First-principles data

r²SCAN on rescaled PBEsol geometries predicts that cleavage on the (100) plane of Co (Fm-3m) (cut between atomic planes 1.73 Å apart) (remark: not checked against measurements) has a relaxed work of separation (both faces together, in the 1×1 cell) of 4.94 J/m², a rigid work of separation (both faces together, unrelaxed) of 4.98 J/m² and a peak traction (in rigid separation, estimated at PBEsol's peak opening) of 34.4 GPa.
PBEsol on rescaled r²SCAN geometries predicts that decohesion between adjacent (111) planes in intermetallic PtAl2 (No. 225) (CaF2 prototype, two Al-terminated surfaces, initial interplanar distance 1.70 Å at the cleavage plane) (remark: not checked against measurements) has a relaxed work of separation (both faces together, in the 1×1 cell) of 2.60 J/m², a rigid work of separation (both faces together, unrelaxed) of 2.79 J/m² and a peak traction (in rigid separation, estimated at r2SCAN's peak opening) of 18.3 GPa.
PBEsol on rescaled r²SCAN geometries predicts that cleavage on the (11-20) plane of TaN (P-6m2) (WC-type structure, with a stepped cut in a cell of 2.88 × 10.17 Å) (remark: not checked against measurements) has a relaxed work of separation (both faces together, for the lowest structure found in r2SCAN) of 6.63 J/m².
r²SCAN+rVV10 on r²SCAN geometries predicts that cleavage on the (11-20) plane of LiNbO3 (R3c) (LiNbO3-type structure, a corrugated cut whose sides interlock by 0.73 Å, with O outermost on both sides) (remark: not checked against measurements; a lower structure may be missing) has a relaxed work of separation (both faces together, in the 1×1 cell) of 2.81 J/m².